Relaxed structures from a DFT study of the ligand transfer F* + AlCl3 → Cl* + AlFCl2, which hands Cl to a top Al atom (originally bonded to 4 F and 2 O) on amorphous AlOF

They can include metastable forms and reference structures, such as a clean host or a free molecule. Learned potentials proposed many of the starting structures, and made any amorphous part.

A slab (Al36ClF35O36), relaxed in r2SCAN+rVV10 with the first 50 atoms held:
108
Lattice="11.8 0 0 0 11.8 0 0 0 25" pbc="T T F"
F 10.697 7.894 6
F 9.956 0.698 6.312
F 0.081 10.541 6.388
F 7.578 2.884 6.626
F 10.168 3.12 6.922
Al 11.182 9.065 7.038
F 0.736 4.896 7.112
F 4.406 11.67 7.09
F 0.494 1.266 7.216
F 5.581 4.692 7.21
Al 8.903 1.732 7.39
Al 10.992 11.716 7.613
F 3.149 5.864 7.743
O 7.801 0.434 7.751
O 10.007 10.14 7.834
Al 11.315 3.894 7.93
F 7.989 8.231 7.868
F 2.638 10.022 7.952
Al 6.657 3.512 8.078
O 0.449 8.503 8.326
O 5.63 2.116 8.474
Al 1.987 4.706 8.517
Al 3.735 11.307 8.586
O 10.121 1.186 8.706
Al 4.669 5.369 8.722
Al 6.506 0.613 8.793
F 8.25 3.054 8.789
O 0.904 3.211 8.783
F 10.396 4.955 8.819
Al 1.187 1.349 8.881
O 0.516 11.398 8.9
O 2.969 1.115 9.017
O 3.532 3.892 8.958
O 5.281 7.063 9.12
Al 8.951 9.459 9.069
Al 6.886 7.761 9.151
Al 1.305 9.852 9.228
F 1.041 6.029 9.378
O 5.343 11.234 9.398
Al 4.187 2.355 9.492
O 6.14 4.533 9.494
Al 11.675 7.544 9.806
O 9.956 8.141 9.762
O 7.263 9.385 9.835
O 7.86 6.577 10.014
F 2.766 10.49 10.148
Al 9.255 0.782 10.188
F 3.42 5.972 10.242
F 9.342 10.8 10.253
O 7.462 0.971 10.381
F 0.815 1.429 10.61
O 0.749 8.886 10.707
Al 5.928 10.295 10.818
Al 6.988 5.268 10.893
Al 4.434 7.233 10.894
O 4.888 8.916 11.005
O 4.962 2.046 11.072
Al 9.277 7.06 11.073
O 10.998 6.384 11.165
Al 6.706 2.131 11.513
F 2.472 3.448 11.519
O 10.06 1.239 11.604
F 0.061 3.499 11.682
O 7.49 3.702 11.685
O 5.588 6.084 11.687
O 4.715 11.16 11.999
F 2.687 1.103 12.131
Al 1.18 2.148 12.149
Al 11.647 5.158 12.223
O 3.213 7.796 12.22
Al 3.746 9.613 12.285
O 8.268 5.955 12.366
O 9.179 8.241 12.419
Al 0.641 9.365 12.385
F 6.956 9.938 12.373
Al 4.531 1.053 12.61
O 2.108 10.254 12.841
Al 10.607 0.27 12.883
O 1.431 5.418 12.937
O 10.979 10.263 12.864
O 6.363 1.296 13.054
Al 2.862 4.158 13.121
F 10.253 4.56 13.095
O 0.47 0.848 13.202
Al 8.34 4.333 13.215
F 0.701 7.879 13.255
Al 9.279 9.784 13.317
F 4.114 2.892 13.366
Al 5.473 6.017 13.436
Al 2.384 6.864 13.479
O 9 11.565 13.628
F 1.654 2.994 13.729
O 3.798 5.549 13.671
Al 8.202 7.317 13.683
F 8.542 2.781 13.909
F 6.558 4.725 13.919
O 6.377 7.472 13.876
F 4.686 9.379 13.864
Al 1.892 11.699 13.874
Al 6.456 9.306 14.029
F 3.573 0.459 14.15
Al 7.527 0.65 14.241
O 8.186 9.006 14.481
F 6.501 10.966 14.653
F 2.504 7.468 15.019
Cl 8.922 5.91 15.204
F 1.353 11.248 15.363
F 7.633 1.2 15.786
